With DFT-r2SCAN, we obtain for an O atom (bonded to 1 In and 2 Ga; 3.57 Å from the defect) at interstitial H (charge -1; as a hydroxyl; nearest metals Ga at 2.4 Å, Zn at 2.4 Å, Ga at 2.6 Å, In at 2.8 Å and Zn at 2.9 Å) in In-Ga-Zn oxide (amorphous, 2:2:1 metal atomic ratio) (remark: not checked against measurements; a learned potential made the glass; it may ionize in a larger cell; metals trap two of the electrons, and in HSE06 such forms are almost never as stable as charge +1; without the cell's charged background, about 0.2 eV higher per unit of positive charge; with the core hole its sign may differ) an initial-state O 1s binding-energy shift (relative to its element's mean in the defect-free film) of -0.35 eV and an initial-state O 1s binding-energy shift (relative to the same atom without the defect) of -0.33 eV. With DFT-r2SCAN, we obtain for an O atom (bonded to 2 In and 1 Ga; 3.65 Å from the defect) at interstitial H (charge +1; as a hydroxyl; nearest metals Ga at 2.5 Å, In at 2.6 Å, In at 2.8 Å, Zn at 2.8 Å and Ga at 2.8 Å) in InGaZnO4 (amorphous) (remark: not checked against measurements; a learned potential made the glass; without the cell's charged background, about 0.2 eV higher per unit of positive charge; with the core hole its sign may differ) an initial-state O 1s binding-energy shift (relative to its element's mean in the defect-free film) of 0.10 eV and an initial-state O 1s binding-energy shift (relative to the same atom without the defect) of 0.17 eV.